First-principles data

Task: estimate the DFT-PBEsol result for Fe3Al2B2 (space group Cmmm).
Answer: lowest optical phonon frequency at Γ (imaginary shown as negative) 145.6 cm^-1

Task: estimate the DFT-PBEsol result for AlZn₃Ca (space group I4mm).
Answer: lowest optical phonon frequency at Γ (imaginary shown as negative) 68.32 cm^-1

Task: estimate the DFT-PBEsol result for Al₃AuPt₂Zr₃ (space group P6̄2m).
Answer: lowest optical phonon frequency at Γ (imaginary shown as negative) 82.02 cm^-1

Q: What does PET-OMat-S (machine-learned potential) give for La5Ag4Sn (space group P4/mmm)?
A: The lowest optical phonon frequency at Γ (imaginary shown as negative) is 27.11 cm^-1.